When O-site N in calcite-type InBO$_3$ [R$\bar{3}$c] (16.7% N-doped) is calculated with LDA, the calculated E$_{LUMO}$ − E$_{HOMO}$ is 0.396 eV.

We ran r2SCAN+D3(BJ) on H-site O in ordered K$_{0.5}$Rb$_{0.5}$H [P4/mmm] (25% O-doped) and found that its net spin magnetic moment per cell is 1 μB and its largest local spin magnetic moment μ$_{spin}$ is 0.373 μB.